{"compound": "monoclinic CaV3O8", "space_group": "#11", "method": "r2SCAN+U", "highest magnetic moment on any atom [μ_B]": 0.64, "μ_0M [T]": 0.00, "ferromagnetic stabilization energy relative to the lowest competing magnetic order [meV per magnetic atom]": -20}
{"compound": "tetragonal titanium(III) oxyfluoride (TiOF)", "space_group": "#84", "method": "r2SCAN", "remark": "the magnetic order is undecided", "highest magnetic moment on any atom [μ_B]": 0.67, "μ_0M [T]": 0.34, "ferromagnetic stabilization energy relative to the lowest competing magnetic order [meV per magnetic atom]": 1}
{"compound": "hexagonal Laves phase TaFe2", "method": "r2SCAN", "highest magnetic moment on any atom [μ_B]": 2.55, "μ_0M [T]": 1.24, "absolute spin polarisation at the Fermi level [%]": 36, "ferromagnetic stabilization energy relative to the lowest competing magnetic order [meV per magnetic atom]": 43}
{"compound": "CoPd5", "space_group": "Cmmm", "method": "r2SCAN", "highest magnetic moment on any atom [μ_B]": 2.36, "μ_0M [T]": 0.53, "absolute spin polarisation at the Fermi level [%]": 53, "ferromagnetic stabilization energy relative to the lowest competing magnetic order [meV per magnetic atom]": 61}
{"compound": "monoclinic Sr2FePdO6", "space_group": "#12", "method": "r2SCAN+U", "highest magnetic moment on any atom [μ_B]": 3.77, "μ_0M [T]": 0.00, "absolute spin polarisation at the Fermi level [%]": 0.00, "ferromagnetic stabilization energy relative to the lowest competing magnetic order [meV per magnetic atom]": -45}
{"compound": "orthorhombic Y3MnO7", "space_group": "#20", "method": "r2SCAN", "highest magnetic moment on any atom [μ_B]": 2.50, "μ_0M [T]": 0.00, "ferromagnetic stabilization energy relative to the lowest competing magnetic order [meV per magnetic atom]": -5}
{"compound": "Heusler Co2MnGa", "method": "r2SCAN", "highest magnetic moment on any atom [μ_B]": 2.95, "μ_0M [T]": 1.12, "absolute spin polarisation at the Fermi level [%]": 20, "ferromagnetic stabilization energy relative to the lowest competing magnetic order [meV per magnetic atom]": 26, "experimental value": "ordered moment = 3 μB (L21, for Mn), saturation moment per atom = 1.01 μB (L21, spontaneous magnetisation at 4.2 or 5 K)"}
{"compound": "K3NaFe2O8", "space_group": "P-3m1", "method": "r2SCAN+U+rVV10", "highest magnetic moment on any atom [μ_B]": 1.41, "μ_0M [T]": 0.00, "ferromagnetic stabilization energy relative to the lowest competing magnetic order [meV per magnetic atom]": -2}
{"compound": "tetragonal Sc5Co4Ag", "space_group": "#123", "method": "r2SCAN", "highest magnetic moment on any atom [μ_B]": 1.26, "μ_0M [T]": 0.00, "absolute spin polarisation at the Fermi level [%]": 0.00, "ferromagnetic stabilization energy relative to the lowest competing magnetic order [meV per magnetic atom]": -12}
{"compound": "spinel zinc ferrite", "space_group": "#227", "method": "r2SCAN+U", "highest magnetic moment on any atom [μ_B]": 4.01, "μ_0M [T]": 0.00, "ferromagnetic stabilization energy relative to the lowest competing magnetic order [meV per magnetic atom]": -6, "experimental value": "ordered moment = 4 μB (for Fe, 4.2 K); ZnFe2O4 (spinel, Fd-3m): saturation magnetisation = 0.197 T (film, nanostructure, sputtered, annealed 400 C in air, nanocrystalline, cation-disordered, field in plane)"}
{"compound": "FePt2", "space_group": "I4/mmm", "method": "r2SCAN", "highest magnetic moment on any atom [μ_B]": 3.34, "μ_0M [T]": 1.05, "absolute spin polarisation at the Fermi level [%]": 41, "ferromagnetic stabilization energy relative to the lowest competing magnetic order [meV per magnetic atom]": 14}
{"compound": "tetragonal Ti4CrGe3", "space_group": "#140", "method": "r2SCAN", "highest magnetic moment on any atom [μ_B]": 2.55, "μ_0M [T]": 0.00, "absolute spin polarisation at the Fermi level [%]": 0.00, "ferromagnetic stabilization energy relative to the lowest competing magnetic order [meV per magnetic atom]": -250}
{"compound": "tetragonal DyScSb", "space_group": "#129", "method": "r2SCAN", "remark": "4f moments left out; the magnetic order is undecided", "highest magnetic moment on any atom [μ_B]": 0.29, "μ_0M [T]": 0.05, "absolute spin polarisation at the Fermi level [%]": 24, "ferromagnetic stabilization energy relative to the lowest competing magnetic order [meV per magnetic atom]": 1}
{"compound": "tetragonal V4Zn5", "space_group": "#139", "method": "r2SCAN", "highest magnetic moment on any atom [μ_B]": 0.83, "μ_0M [T]": 0.00, "absolute spin polarisation at the Fermi level [%]": 0.00, "ferromagnetic stabilization energy relative to the lowest competing magnetic order [meV per magnetic atom]": -5}
{"compound": "rhombohedral CaCrF6", "space_group": "#148", "method": "r2SCAN+U", "remark": "the magnetic order is undecided", "highest magnetic moment on any atom [μ_B]": 1.63, "μ_0M [T]": 0.20, "ferromagnetic stabilization energy relative to the lowest competing magnetic order [meV per magnetic atom]": 0.0}
{"compound": "Zn2NiSeO6", "space_group": "C2/c", "method": "r2SCAN+U", "remark": "the magnetic order is undecided", "highest magnetic moment on any atom [μ_B]": 1.68, "μ_0M [T]": 0.22, "ferromagnetic stabilization energy relative to the lowest competing magnetic order [meV per magnetic atom]": 0.0}